Calculated properties

| Crystal | Symmetry | System | Theory | Result |
|---|---|---|---|---|
| Mo-Ru-Al compound MoRu4Al3 | P4/mmm | - | LDA | density of states within about 0.2 eV of the Fermi level 0.418 states/eV per atom |
| Zr-Ir-Zn-In compound ZrIrZnIn | F-43m | +1% [110] uniaxial strain | MS-B86bl | density of states within about 0.2 eV of the Fermi level 0.203 states/eV per atom; mean Fermi velocity 2.644 10⁵ m/s; energy relative to the unstrained cell 0.026 meV/atom; uniaxial stress, positive in tension 0.199 GPa |